Calculated properties

When the sublimation Ga2(C4H7O3)2(Me)4(s) → Ga2(C4H7O3)2(Me)4(g) (C4H7O3 has SMILES COC(=O)C(C)[O-]) (molecular crystal, space group P21, 2 formula units per primitive cell) is calculated with rev-vdW-DF2 (remark: this method missed its lab check on differences between like compounds; probably too high, as the crystal has no thermal expansion or disorder), the sublimation entropy at 298 K and 1 bar is 258 J/(mol K).